[r2SCAN+U] ordered Na0.25Li0.75F [I4/mmm, #139]: volumetric mass density = 2.70 g/cm^3
[r2SCAN+rVV10] K3OCl [Pnma, #62]: average volume per atom = 26 A^3/atom
[r2SCAN] CsCu2Br3 [Cmcm, #63]: ΔH_f = -0.9 eV atom⁻¹
[r2SCAN] UO2(SO3) [P21/m]: ΔH_f = -2.3 eV atom⁻¹; vs expt.: UO2(SO3) (phase not stated): formation enthalpy = -1661 kJ/mol (298.15 K, solution calorimetry)